formula; case; method; remark; result
single gas-phase pair of neutral Nb and Hf atoms; lowest-energy state found, separate α and β spatial orbitals; scalar-relativistic MP2; "less sure, as one determinant describes the pair poorly; unlike r2SCAN's"; net number of unpaired spins (1.8 Å apart) 3
bare (0001)-oriented cobalt surface; ordered monolayer of the amine C6H7N (R-NH2 → RNH2*, R = phenyl), Γ = 3.17 molecules nm⁻², 1/cell; r2SCAN+rVV10 on rev-vdW-DF2 geometries; "this kind of calculation missed its lab check; such changes were mostly too negative"; change in work function on coating -2.01 eV